r2SCAN predicts that O diffusion along the coincidence interface of Mo(110) with Ta-terminated WC-type TaN(0001) (15:14 supercell match, relative rotation 0.4°, with the strain (1.4% and -0.7%) applied to TaN) (remark: this method missed its lab check; an idealized interface) has an energy difference between substitutional O and the most stable state of O there of 1.68 eV and a ΔE(O_i) relative to the most stable O state there of 0.00 eV.

RPBE predicts that grain-boundary diffusion of O along the (10-12)[1-210] symmetric tilt boundary of hcp Ru (remark: the same calculation in r2SCAN missed its lab check) has an energy difference between substitutional O and the most stable state of O there of 0.38 eV and a ΔE(O_i) relative to the most stable O state there of 0.00 eV.

PBEsol predicts that grain-boundary diffusion of O along the Σ11 (113)[1-10] symmetric tilt boundary of fcc Cu (remark: the same calculation in r2SCAN missed its lab check) has an energy difference between substitutional O and the most stable state of O there of 0.56 eV and a ΔE(O_i) relative to the most stable O state there of 0.00 eV.

RPBE predicts that volume diffusion of O in fcc Rh (remark: the same calculation in r2SCAN missed its lab check) has an energy difference between substitutional O and the most stable state of O there of 0.17 eV and a ΔE(O_i) relative to the most stable O state there of 0.00 eV.